{"formula": "clean W(110) surface", "case": "surface W atom (bonded to 10 W, and to C of the adsorbate; 0.1 Å above the adsorbate-free surface's top heavy atom; one of 4 alike) beside reacted tricarbonyl(1,3-cyclohexadiene)ruthenium (split into C8H8O2Ru (on W) and CO (on W)), coverage 0.88 per nm²", "xc": "r2SCAN+rVV10", "remark": "other products may be lower", "W-W bond length (min) [Å]": 2.72, "d_max(W–W) [Å]": 3.19, "surface–adsorbate W–C bond length [Å]": 2.15}